DFT results

formula & space group & system & theory & remark & a$_{iso}$(⁶⁷Zn) [MHz] & ⁶⁷Zn dipolar hyperfine coupling T (A∥ = a$_{iso}$ + 2T) [MHz] \\
\hline
wurtzite ZnO & P6$_{3}$mc & P incorporated on the O sublattice, charge 0, spin 1/2, about C1 symmetry, nucleus: Zn with 3 O at 1.95 to 1.98 Å and 1 P at 2.29 Å, 2.29 Å from the atom with the most spin & r2SCAN on HSE06 geometries & the isotropic part lacks core polarization & 0.95 & 5.44 \\
c-Si & - & complex formed by a substitutional Zn dopant and a substitutional Zn dopant, charge 0, spin 1, about D3d symmetry, nucleus: Zn with 3 Si at 2.38 Å and 1 Zn at 2.80 Å, part of the defect, 2.38 Å from the atom with the most spin, mean of 2 alike & DD-PBE0 on HSE06 geometries & the ground state is unsure; probably depends on the cell's size; the isotropic part lacks core polarization & -11.1 & -2.84 \\
InGaZnO4 & P2/m & vacancy of Ga, Ga and Zn ordered in rows, charge 0, spin 1/2, about C1 symmetry, nucleus: Zn with 5 O at 1.95 to 2.24 Å, 2.94 Å from the atom with the most spin & PBEsol on HSE06 geometries & the state is in doubt; the isotropic part lacks core polarization & -6.91 & -0.75 \\